First-principles data

amorphous In-Ga-Zn-O (In:Ga:Zn = 1:3:2), O atom (bonded to 2 In, 1 Ga and 1 Zn at 2.00 to 2.24 Å), pristine, quenched model 2; DFT-r2SCAN (remark: such values missed their lab check; a learned potential made the glass); quadrupole coupling C_Q of ¹⁷O: -3.17 MHz; field-gradient asymmetry η: 0.57
SnH3(NH2) → SnH2(NH2) + H (gas phase); r²SCAN-D4//ωB97X-D3(BJ) (remark: not checked against measurements); bond dissociation energy at 0 K: 2.92 eV
amorphous Ga-Zn oxide (Ga:Zn = 5:1), O atom (bonded to 2 Ga and 2 Zn; 3.25 Å from the defect) at interstitial H (charge +1; as a hydroxyl; nearest metals Ga at 2.5 Å, Zn at 2.6 Å, Ga at 2.8 Å, Ga at 3.4 Å and Zn at 3.5 Å); LAK on r²SCAN geometries (remark: such values missed their lab check; a learned potential made the glass; includes a lasting rearrangement of the glass); quadrupole coupling C_Q of ¹⁷O: 2.13 MHz
HfSiO4 glass, one Kr atom, one amorphous cell, at its Hf3Si4O7 ring bottleneck, nearest atom 1.6 Å from the center in the gas-free matrix, minimum penetrant–matrix distance Kr–O 2.69 Å; PBE0-D3(BJ) on r²SCAN+rVV10 geometries (remark: not checked against measurements; a learned potential made the glass); barrier to permeation (highest point of the easiest path through the glass, relative to the free gas): 2.80 eV; barrier to diffusion (highest point of the easiest path through the glass, relative to the lowest site): 2.99 eV
α-Sb2Te3, Cu interstitial defect (Cu_{i}), Δμi = 0 for all elements, relative to the elemental phases; rev-vdW-DF2 with HSE06 band edges (remark: an unsure finite-size correction; a lower state may be missing; not checked against measurements); formation energy with Fermi level in mid gap: 0.74 eV; most stable charge with Fermi level in mid gap: 1 e
polar Pca2₁ ZrO2 containing Yb on 6.25% of cation sites together with compensating O-site vacancies on 1.56% of O sites, no applied stress, one SQS realization with cell contents Zr30Yb2O63; DFT (LDA); mean static permittivity (at fixed strain): 24.7; static permittivity along the long axis a (at fixed strain): 20.9; static permittivity along b (at fixed strain): 26.1; static permittivity along the polar axis c (at fixed strain): 27.1
dissociative electron capture by gaseous MoF4Cl2 to give MoF4Cl + Cl⁻; B2GP-PLYP-D3(BJ)//ωB97X-D3(BJ) (remark: not checked against measurements); thermochemical threshold energy at 0 K: -1.56 eV
NCCN* → 2 CN* on Ru(10-15); harmonic transition-state theory on RPBE//rev-vdW-DF2; log10 of the forward rate constant in s⁻¹ (200 °C): 12.5; log10 of the forward rate constant in s⁻¹ (300 °C): 12.7; log10 of the forward rate constant in s⁻¹ (400 °C): 12.9; log10 of the backward rate constant in s⁻¹ (300 °C, per site at unit coverages): -5.9
surface-bound CH2CCH on aluminum-terminated θ-CuAl2(001); r²SCAN+rVV10//rev-vdW-DF2 (remark: the same calculation in rev-vdW-DF2 missed its lab check); formation energy (against CH4(g) and H2(g)): 3.30 eV
α-Al2O3 (R-3c), Mn on Al's site, in its lowest form at each charge; DFT-r2SCAN (remark: the supercell may bias an open shell's anisotropy; not checked against measurements); lowest principal value of the elastic dipole (positive if it expands the crystal) (charge 0): 2.5 eV; middle principal value of the elastic dipole (positive if it expands the crystal) (charge 0): 7.8 eV; highest principal value of the elastic dipole (positive if it expands the crystal) (charge 0): 9.1 eV
pair of neutral Ar and V atoms in vacuum, most stable electronic state found, E = 0 for the dissociated atoms; scalar-relativistic ωB97M-V (remark: not checked against measurements); interaction energy (1.8 Å apart): 3.556 eV; interaction energy (2 Å apart): 1.561 eV; interaction energy (2.2 Å apart): 0.734 eV; interaction energy (2.4 Å apart): 0.407 eV; interaction energy (2.6 Å apart): 0.270 eV; interaction energy (2.8 Å apart): 0.195 eV
TiN(111), with a full layer of NH in the places of the next N, (dimethylamino)trimethylsilane adsorbed, 0.93 nm² cell; r²SCAN+rVV10; change in the cell's dipole moment on adsorption (positive if its positive end points outward): 0.06 e Å; change in work function on adsorption: -0.13 eV; zero-point correction to the adsorption energy: 0.04 eV; harmonic entropy of adsorption (250 °C, 1 bar): -181 J/(mol K)